We ran r²SCAN+U on Ni5SiO4(BO3)2 (space group Pnma) and found that its magnetic moment is 0.00 μB per atom.
We ran r2SCAN on TmPd5As (space group P4/mmm) (remark: 4f moments left out) and found that its magnetic moment is 0.00 μB per atom.
When HfZr4C4 (space group C2/m) is calculated with r2SCAN, the magnetic moment is 0.00 μB per atom.
We ran HSE06 on Cd2Si2As3P (space group C2) and found that its magnetic moment is 0.00 μB per atom.
When Ca4NiCo3Si8O24 (space group P1) is calculated with r2SCAN, the magnetic moment is 0.00 μB per atom.
When Th3P4-type La3Te4 is calculated with PBEsol, the magnetic moment is 0.00 μB per atom.
When Cs2CoF5 (space group Cmmm) is calculated with HSE06, the magnetic moment is 0.00 μB per atom.
We ran r2SCAN on arsenopyrite-type RuSbTe (space group P21/c) and found that its magnetic moment is 0.00 μB per atom.